DFT results

With LDA, we obtain for Pb substituting for Ag in Ag2HgSnSe2Te2 in C2 (1 in 8) (remark: doubtful: it includes the strain energy of another functional's geometry) a substitution energy E_sub of -0.03 eV.

Calculations on Sc4Rh2NiGa (10-10) in R-3m (d_slab = 5.2 Å) with PBEsol yield a WF of 3.43 eV.

With LDA, we obtain for lithium ozonide in Imm2 a mean density of states in a window of roughly ±0.2 eV centred on E_F of 0.189 states/eV per atom and an average Fermi velocity of 3.536 10⁵ m/s.

With optPBE-vdW, we obtain for a Cl dopant on an O site (ClO) (site 4 of 4) in RbSO4F in P-1 (sublattice concentration 1/16) a net spin magnetic moment per cell of 1.001 μ_B and a highest spin moment of any atom of 0.440 μ_B.

Calculations on a neutral vacancy on the Na sublattice (VNa) in Na2TlPS4 in I-42m (periodic cell with 32 atoms) with HSE06 yield a calculated widest band gap in the vicinity of the Fermi level of 3.649 eV and a calculated HOMO-LUMO energy gap ΔE_HL of 0.000 eV.

Calculations on a neutral Sr-on-Te antisite in SrGa2Se2Te2 in Cccm (28-atom cell) with PBEsol+D3 yield a calculated widest band gap in the vicinity of the Fermi level of 0.289 eV and a calculated HOMO-LUMO energy gap ΔE_HL of 0.277 eV.

With PBEsol, we obtain for a Cu dopant on a Hg site (CuHg) in CdHgZn2Se4 in Pm (sublattice concentration 1/4) a calculated widest band gap in the vicinity of the Fermi level of 0.222 eV and a calculated HOMO-LUMO energy gap ΔE_HL of 0.000 eV.

Calculations on N substituting for O (next to 2 Nb) in K3Nb2BiO9 in P-3m1 (1 in 18) with r2SCAN yield a net spin magnetic moment per cell of 1 μ_B and a highest spin moment of any atom of 0.581 μ_B.